Computed values

Ir₃RhTa₄ (Pmmm)
functional: DFT-r2SCAN
elastic stiffness constant C44: 136 GPa
elastic stiffness constant C55: 137 GPa
elastic stiffness constant C66: 135 GPa

U₂FeSe₅ (C2/c)
functional: DFT-r2SCAN
elastic stiffness constant C11: 113 GPa
elastic stiffness constant C12: 49.1 GPa
elastic stiffness constant C13: 52.1 GPa
elastic stiffness constant C22: 90.2 GPa
elastic stiffness constant C23: 64.0 GPa
elastic stiffness constant C33: 127 GPa

Ga₃V₇ (C2/m)
functional: DFT-r2SCAN
elastic stiffness constant C46: -23.3 GPa

ScZn11Al (C2/m)
functional: DFT-r2SCAN
elastic stiffness constant C44: 76.7 GPa
elastic stiffness constant C55: 64.9 GPa
elastic stiffness constant C66: 63.9 GPa
elastic stiffness constant C15: 1.2 GPa
elastic stiffness constant C25: -1.2 GPa
elastic stiffness constant C35: -0.8 GPa

GaAgMgLa (F4̄3m)
functional: DFT-r2SCAN
elastic stiffness constant C11: 88.0 GPa
elastic stiffness constant C12: 47.4 GPa
elastic stiffness constant C44: 25.5 GPa

Cr₄OF₁₁ (P1)
functional: r2SCAN+U
elastic stiffness constant C24: 13.0 GPa
elastic stiffness constant C25: -1.1 GPa
elastic stiffness constant C26: -5.2 GPa
elastic stiffness constant C34: 19.0 GPa
elastic stiffness constant C35: -1.0 GPa
elastic stiffness constant C36: 1.1 GPa

BiPd₄Mn (C2/m)
functional: DFT-r2SCAN
elastic stiffness constant C46: -11.6 GPa

V4InC2S (P-6m2)
functional: DFT-r2SCAN
elastic stiffness constant C11: 321 GPa
elastic stiffness constant C12: 77.4 GPa
elastic stiffness constant C13: 126 GPa
elastic stiffness constant C33: 310 GPa
elastic stiffness constant C44: 123 GPa

C₃₀H₃₀Dy₂N₂O₁₆ (P1̄)
functional: r2SCAN+rVV10
elastic stiffness constant C11: 51.3 GPa
elastic stiffness constant C12: 25.0 GPa
elastic stiffness constant C13: 28.2 GPa
elastic stiffness constant C22: 62.9 GPa
elastic stiffness constant C23: 15.2 GPa
elastic stiffness constant C33: 26.5 GPa

PtNi₂S₆ (C2/m)
functional: r2SCAN+rVV10
elastic stiffness constant C11: 36.5 GPa
elastic stiffness constant C12: 16.4 GPa
elastic stiffness constant C13: 20.5 GPa
elastic stiffness constant C22: 174 GPa
elastic stiffness constant C23: 55.3 GPa
elastic stiffness constant C33: 176 GPa

dolomite-type BaSnB₂O₆
functional: DFT-r2SCAN
elastic stiffness constant C11: 237 GPa
elastic stiffness constant C12: 81.0 GPa
elastic stiffness constant C13: 80.0 GPa
elastic stiffness constant C33: 103 GPa
elastic stiffness constant C44: 32.4 GPa
elastic stiffness constant C14: 14.9 GPa

VLi₃F₆ (Pna2₁)
functional: r2SCAN+U
elastic stiffness constant C44: 33.4 GPa
elastic stiffness constant C55: 24.6 GPa
elastic stiffness constant C66: 32.1 GPa

Pt2NbAl (P4/mmm)
functional: DFT-r2SCAN
elastic stiffness constant C11: 291 GPa
elastic stiffness constant C12: 179 GPa
elastic stiffness constant C13: 204 GPa
elastic stiffness constant C33: 296 GPa
elastic stiffness constant C44: 134 GPa
elastic stiffness constant C66: 76.5 GPa

SnZr₃Sc (P1̄)
functional: DFT-r2SCAN
elastic stiffness constant C11: 141 GPa
elastic stiffness constant C12: 62.5 GPa
elastic stiffness constant C13: 67.5 GPa
elastic stiffness constant C22: 169 GPa
elastic stiffness constant C23: 54.6 GPa
elastic stiffness constant C33: 153 GPa

SnMgF₄ (Cmc2₁)
functional: DFT-r2SCAN
elastic stiffness constant C44: 24.5 GPa
elastic stiffness constant C55: 25.0 GPa
elastic stiffness constant C66: 26.1 GPa

ordered CdTe₀.₅S₀.₅ (R3m)
functional: r2SCAN+rVV10
elastic stiffness constant C11: 74.3 GPa
elastic stiffness constant C12: 38.7 GPa
elastic stiffness constant C13: 35.7 GPa
elastic stiffness constant C33: 81.5 GPa
elastic stiffness constant C44: 11.7 GPa
elastic stiffness constant C14: -6.2 GPa